Calculated properties

DFT (r2SCAN) gives hexagonal InAlO3(10-12) in P6_3/mmc (terminated by half a plane of O, with AlO beneath) an E_surf of 1.49 J/m².
DFT (r2SCAN) predicts that a self-trapped hole (STH) in monoclinic Mg2HfO4 in C2/m has a trapping energy of 0.77 eV, an energy level above the valence band maximum of 2.25 eV, a strain energy of the distorted lattice of 1.48 eV and a hopping energy barrier E_hop of 0.24 eV.